When the reaction Ir(EtCp)* + H* → Ir* + EtCpH* on Ir(111) (EtCpH: 1-ethylcyclopentadiene) is calculated with r²SCAN+rVV10//rev-vdW-DF2 (remark: the same calculation in rev-vdW-DF2 missed its lab check; the path may rise further; only an estimate, as no saddle converged), the activation energy E_a (reference: reactants adsorbed separately) is 1.97 eV.